the reaction CH2NH* → CH2* + NH* on Al-terminated Al3Ta(110) / harmonic transition-state theory on RPBE//rev-vdW-DF2 / log10 of the forward rate constant in s⁻¹ (200 °C) 5.0 / log10 of the forward rate constant in s⁻¹ (300 °C) 6.5 / log10 of the forward rate constant in s⁻¹ (400 °C) 7.6 / log10 of the backward rate constant in s⁻¹ (300 °C, per site at unit coverages) -2.6 / log10 of the reaction probability per collision from the gas (300 °C) -4.9
a-InGaZnO (In:Ga:Zn = 2:3:1), O atom (bonded to 2 In and 1 Ga; 3.78 Å from the defect) at interstitial H (charge -1; as a hydroxyl; nearest metals Ga at 2.5 Å, Ga at 2.7 Å, In at 2.8 Å, In at 3.0 Å and Ga at 3.2 Å) / LAK on r2SCAN geometries (remark: such values missed their lab check; a learned potential made the glass; it may ionize in a larger cell; metals trap two of the electrons, and in HSE06 such forms are almost never as stable as charge +1) / quadrupole coupling C_Q of ¹⁷O 5.02 MHz
amorphous In-Ga-Zn oxide (In:Ga:Zn = 2:1:2), O atom (bonded to 2 In and 2 Zn; 3.81 Å from the defect) at an O vacancy holding two H (charge +2; as one H on metal and a hydroxyl; the missing O was bonded to 2 In and 2 Zn; nearest metals In at 2.2 Å, In at 2.6 Å, Zn at 2.7 Å, Zn at 3.0 Å and In at 3.8 Å) / HSE06 on r2SCAN geometries (remark: such values missed their lab check; a learned potential made the glass; the structure isn't a minimum in HSE06) / quadrupole coupling C_Q of ¹⁷O -1.12 MHz
low-density amorphous InGaZnO₄ (4.75 g/cm³), O atom (neighbours Zn at 1.86 Å (which has 3 O), Zn at 1.90 Å (4 O), In at 2.16 Å (6 O); 2.95 Å from the defect) at an O vacancy holding one H (charge -1; as H on metal; the missing O was bonded to 1 In and 2 Ga; nearest metals Ga at 1.6 Å, Ga at 1.8 Å, In at 2.3 Å, Zn at 3.2 Å and Zn at 3.2 Å) / r2SCAN ΔSCF (remark: not checked against measurements; a learned potential made the glass; metals trap two of the electrons, and in HSE06 such forms are almost never as stable as charge +1; without the cell's charged background, about 0.2 eV higher per unit of positive charge) / core-level O 1s binding-energy shift (relative to its element's mean in the defect-free film) -0.58 eV
gas-phase reaction Ru(dmae)3 → Ru(dmae)2 + dmae, dmae: 2-dimethylaminoethoxo / a collision-limit estimate on ωB97M-V//PBE0-D3(BJ) (remark: not checked against measurements; a ground state's spin is unsure) / log10 of an upper bound on the high-pressure rate constant in s⁻¹ (200 °C) -7.5 / log10 of an upper bound on the high-pressure rate constant in s⁻¹ (300 °C) -2.3 / log10 of an upper bound on the high-pressure rate constant in s⁻¹ (400 °C) 1.3
an isolated pair of neutral B and Pt atoms, lowest electronic state found, the interaction energy over the bare nuclei's repulsion / scalar-relativistic r2SCAN (remark: not checked against measurements) / screening function (0.2 Å apart) 0.220 / screening function (0.25 Å apart) 0.169 / screening function (0.3 Å apart) 0.133 / screening function (0.35 Å apart) 0.105 / screening function (0.4 Å apart) 0.0837 / screening function (0.45 Å apart) 0.0672
CuAl [C2/m], randomly placed Al atoms on Cu sites, 12.0 per 100 lattice sites, or 24% of the Cu sites / DFT-PBEsol / typical distance from Cu to the nearest Cu 2.59 Å / typical distance from Cu to the nearest Al 2.45 Å / typical distance from Al to the nearest Al 2.66 Å
reaction Rh(acac)(cod)* → Rh(CH3C(O)CHC(CH2)O)(cod)* + H* on Rh(211), acac: acetylacetonate, cod: 1,5-cyclooctadiene / rev-vdW-DF2 (remark: this method missed its lab check) / activation barrier from the adsorbed reactant 0.46 eV / energy of the transition state relative to the gas-phase reactant -2.48 eV
a-InGaZnO (In:Ga:Zn = 1:3:2), O atom (bonded to 1 Ga and 3 Zn; to 1 Ga and 2 Zn without the defect; 3.43 Å from the defect) at an O vacancy (charge +2; the missing O was bonded to 1 In, 1 Ga and 1 Zn; nearest metals Zn at 2.4 Å, In at 2.5 Å, Ga at 2.8 Å, Zn at 3.1 Å and Zn at 3.3 Å) / DFT-r2SCAN (remark: not checked against measurements; a learned potential made the glass; without the cell's charged background, about 0.2 eV higher per unit of positive charge; with the core hole its sign may differ) / initial-state O 1s binding-energy shift (relative to its element's mean in the defect-free film) 0.15 eV / initial-state O 1s binding-energy shift (relative to the same atom without the defect) 0.34 eV
sapphire (alumina), P atom occupying an Al lattice site (P_Al), net spin 1 μB at charge +1 and 0 μB at charge 0 / DD-r2SCAN (remark: one charge is never the lowest (negative U); such values missed their lab check) / relaxation energy (charge +1, from the geometry of charge 0) 1.81 eV / Huang Rhys factor (charge +1, from the geometry of charge 0) 25 / effective phonon energy (charge +1, along the +1/0 configuration coordinate) 66 meV / relaxation energy (charge 0, from the geometry of charge +1) 1.98 eV / Huang Rhys factor (charge 0, from the geometry of charge +1) 27 / effective phonon energy (charge 0, along the +1/0 configuration coordinate) 67 meV
initially bare rutile TiO2(110), after adsorbing 2.6 HBr per nm², reaction HBr(g) → HBr(surface, split or whole), 1.15 nm² cell / r2SCAN+rVV10 (remark: not checked against measurements; sensitive to the slab's thickness) / mean reaction energy (from zero up to this coverage) -1.44 eV / mean reaction energy (from 1.7 per nm² up to this coverage) -1.21 eV
porous carbon-doped oxide (SiCOH) with a methyl-to-silicon ratio of 2:3 (Si₂₇C₁₈O₄₅H₅₄ supercell), one NH3 molecule, at one cell's bottleneck, centred 2.45 Å from the nearest atom of the undisturbed glass, closest contact H to H 2.29 Å, at the transition state / r2SCAN+rVV10 (remark: the glass is a bond-switching model; the top is approximate, as no saddle converged) / Bader charge of the molecule 0.01 e / longest bond length in the molecule 1.021 Å / largest displacement of an atom of the glass 0.33 Å / strain energy of the glass 0.03 eV